Formula  System  Method  Remark  Result
bare NiO(100)  etch step CH3Cl(g) → CH3 (on 1 Ni) + Cl (on 1 Ni) (CH3Cl breaking its C-Cl bond), 1.38 nm² cell  rev-vdW-DF2//r2SCAN+rVV10  not checked against measurements; a structure isn't fully relaxed; its electronic state is in doubt; no Hubbard U  reaction barrier with respect to the adsorbed reactant 1.45 eV; energy of the transition state relative to the isolated reactants 0.94 eV; Ea,rev 1.66 eV; overall barrier (largest rise from any state to a later one) 1.45 eV
Si0.5Ge0.5(100)-(2×1), with one Cl on each dimer atom  etch step (*Si)2(*SiCl)GeCl + Cl2(g) → (*Si)2GeCl2 + *SiCl2 (Cl2 breaking the Ge-Si dimer bond), at a site where one Ge atom starts bonded to Cl at 2.16, Si at 2.40, Si at 2.41, Si at 2.46 Å, 1.22 nm² cell  r2SCAN+rVV10  this method missed its lab check on barriers; a lower path may exist; one random arrangement of the alloy  reaction barrier with respect to the adsorbed reactant 1.18 eV; energy of the transition state relative to the isolated reactants 0.99 eV; Ea,rev 2.62 eV; overall barrier (largest rise from any state to a later one) 1.18 eV
H-Ge(100) surface (2×1, 1 H on each dimer atom)  etch step (*Ge)GeF3 + HF(g) → *GeH + GeF4(g) (HF breaking the last Ge-Ge back bond; once the site has reacted with 2 HF), 1.28 nm² surface cell  r2SCAN+rVV10  this method missed its lab check on barriers; a lower path may exist  reaction barrier measured from the adsorbed initial state 2.02 eV; E(TS) − E(separated reactants) 1.58 eV
otherwise H-covered 4H-SiC(000-1) with bilayer steps  reaction Br* + H* → HBr(g) (recombinative desorption) at an atom of a step's edge and a top atom bonded to it (Si-Br and C-H), 2.62 nm² cell  HSE06-D3(BJ)//r2SCAN+rVV10  r2SCAN+rVV10 missed its lab check on barriers; the saddle may be that of another motion  barrier height 3.71 eV; backward barrier from the adsorbed products 0.10 eV; energetic span of the reaction path, desorption included (largest rise from any state to a later one) 4.07 eV
amorphous HfO2 with no terminating surface groups  reaction SiMe3(NMe2) → SiMe3* + NMe2* (dissociative adsorption), 1.19 nm² supercell  rev-vdW-DF2//r2SCAN+rVV10  r2SCAN+rVV10 missed its lab check on barriers; one patch of a glass that a learned potential made  ΔE‡ relative to the adsorbed reactants 0.77 eV; ΔE‡ relative to separated reactants -0.74 eV; reverse barrier height 1.30 eV; overall energy barrier (largest rise from any state to a subsequent one) 0.77 eV
Si(100)-(2×1), with one Cl on each dimer atom  reaction MoO2Cl2 → MoOCl* + O* + Cl* (in which further bonds part too, opening one of the surface's Si-Si bonds, with one of its O inserted into a bond of the surface), 1.18 nm² cell  optB88-vdW//r2SCAN+rVV10  r2SCAN+rVV10 missed its lab check on barriers; a lower path may exist; a structure isn't fully relaxed; its electronic state is in doubt; other bonds change too; the saddle may be that of another motion  energy barrier with respect to the adsorbed state 1.63 eV; apparent barrier (transition state vs. separated reactants) 1.24 eV; largest barrier from a minimum on the path itself 1.69 eV
pristine α-quartz SiO2(0001) reconstructed to close the surface with siloxane bridges  reaction H2S → SH* + H* (dissociative adsorption), 1.44 nm² supercell  rev-vdW-DF2//r2SCAN+rVV10  r2SCAN+rVV10 missed its lab check on barriers; may be largely strain; the products lie above the transition state; the saddle covers only part of the step; the saddle may be that of another motion  ΔE‡ relative to the adsorbed reactants 2.13 eV; ΔE‡ relative to separated reactants 1.96 eV
bare Si(001)-2×1 surface with one Sb atom occupying the closest equivalent top-layer position that has no bond to the site  reaction SiH2Cl2(g) → SiHCl2* + H* (dissociative adsorption) at the two atoms of one dimer (bare Si and bare Si), 2.36 nm² surface cell  rev-vdW-DF2//r2SCAN+rVV10  r2SCAN+rVV10 missed its lab check on barriers  activation energy with respect to the adsorbed reactant 0.27 eV; apparent activation energy (TS relative to the separated reactants) -0.14 eV; reverse reaction barrier 2.09 eV; overall energy barrier (largest rise from any state to a later one) 0.27 eV